First-principles data

crystal & case & method & remark & integrated spin density summed over all In sites [electrons] & integrated spin density summed over all O sites [electrons] & integrated spin density summed over all Sn sites [electrons] & integrated spin density summed over all Zn sites [electrons] \\
\hline
bixbyite In2O3 & substitutional zinc impurity at the indium site adjacent to a substitutional tin impurity at the indium site, q = +1, S = 1/2, 6-fold and 6-fold coordinated In sites with mean O–In distances of 2.19 and 2.19 Å, approximate C1 symmetry & DD-PBE0 on HSE06 geometries & a lower, rearranged state exists & -0.02 & 1.02 & 0.00 & 0.00 \\